Simulation summary

titanium tantalum carbide (Ti3Ta3C4) (P3m1); MACE-MPA-0 (machine-learned potential) (remark: without LO-TO splitting); highest phonon wavenumber at q = 0 (without LO–TO splitting) 634 cm-1
Ti-Nb-Mo-Cu compound TiNbMoCu (Pmmm), biaxially strained by +1.5% in the (001) plane; PBEsol; mean density of states in a window of roughly ±0.4 eV centred on E_F 0.876 states/eV per atom; E_strained − E_unstrained 5.083 meV/atom; mean in-plane stress σ_∥ (positive = tensile) 3.712 GPa
Ta-V-Nb compound TaV5Nb (P-1), under an applied pressure of 10 GPa; r²SCAN; lattice constant a 5.279 angstrom; b lattice parameter 6.744 angstrom; unit cell dimension c 6.801 angstrom; theoretical density 8.953 g/cm³; mean nearest-neighbor separation 2.516 angstrom; min. V–1NN distance 2.459 angstrom
Pb3GeSe4 (I4/mmm); MACE-MPA-0 (machine-learned potential) (remark: without LO-TO splitting); highest phonon wavenumber at q = 0 (without LO–TO splitting) 145 cm-1
FeSCl (C2/m); HSE06 (remark: doubtful: a missing or small moment may come from starting with too little spin, or none); maximum local spin moment 1.040 μB
GaNBr (C2/m); rVV10; computed band gap E_g 2.41 eV
Sc2TaC2 (C2/c), -1% biaxial strain in the (001) plane; r2SCAN+SOC; volume 14.3 A^3/atom
Ta-Nb-Mo compound Ta2NbMo3 (R-3m); PBEsol; single-crystal elastic constant C33 334.7 GPa; single-crystal elastic constant C44 65.30 GPa; ν_VRH 0.364; polycrystalline longitudinal elastic wave velocity v_l 5.217 km/s; S-wave velocity of the polycrystalline material 2.413 km/s; Θ_D (elastic) 314.7 K
In-Sn compound In3Sn (P6_3/mmc); MACE-MPA-0 (machine-learned potential); lowest zone-center optical phonon frequency (negative if imaginary) 15.65 cm-1
barium strontium oxide (BaSr3O8) (Fmmm), under uniaxial strain of -1% in the [001] direction; GW (G0W0@r2SCAN); computed band gap E_g 5.04 eV
Ta4CoCu3Al4 (Amm2); r²SCAN; E_form -0.28 eV atom⁻¹
Hf3Si2N (P-3m1); PET-OMat-S (machine-learned potential) (remark: doubtful: it relaxed to a cell whose proportions differ from the given one's by over 8%); volume 16.3 A^3/atom
tungsten molybdenum oxide (WMoO4) (Amm2); r²SCAN (remark: doubtful: it includes the strain energy of another functional's geometry); E_form -2.06 eV atom⁻¹
rhombohedral Lu6MoO12; MACE-MPA-0+D3(BJ) (machine-learned potential); volume 12.7 A^3/atom
SnSb4Se7 (P-3m1); MACE-MPA-0 (machine-learned potential) (remark: doubtful: it includes the strain energy of another functional's geometry); E_form -0.29 eV atom⁻¹
potassium tin telluride (KSnTe2) (I4/mcm); optB86b-vdW; mean density of states in a window of roughly ±0.2 eV centred on E_F 0.319 states/eV per atom
silver tin bismuth telluride (Ag2SnBiTe4) (P2/m); r²SCAN; volume 28.7 A^3/atom
strontium aluminum platinum oxide (SrAl2PtO6) (R-3); MACE-MPA-0 (machine-learned potential); bulk modulus 113 GPa
HgIn4P4Te (R3m); AM05 (remark: doubtful: it includes the strain energy of another functional's geometry); E_form -0.18 eV atom⁻¹
barium tin fluoride (BaSnF6) (Fm-3m), biaxially strained by +1.6% in the (111) plane; HSE06; computed band gap E_g 8.10 eV
Sr-Ca-Ir-Rh compound SrCaIrRh3 (R3m); optB88-vdW; mean density of states in a window of roughly ±0.2 eV centred on E_F 1.050 states/eV per atom
PtSn4-type IrSn4, -3.6% (010) biaxial strain, out-of-plane dimension fixed; r²SCAN; E_strained − E_unstrained 42.66 meV/atom; mean in-plane stress σ_∥ (positive = tensile) -8.936 GPa
Al5SiS4 (I4/m); PBEsol; lattice constant a 8.115 angstrom; unit cell dimension c 5.104 angstrom; theoretical density 2.877 g/cm³; mean nearest-neighbor separation 2.504 angstrom; min. Al–1NN distance 2.496 angstrom; maximum first-shell Al–neighbour separation r_max 2.694 angstrom
lithium cadmium indium selenide (LiCd2InSe4) (I-42m), biaxially strained by -3% in the (001) plane; HSE06; conduction-band effective mass 0.17 m0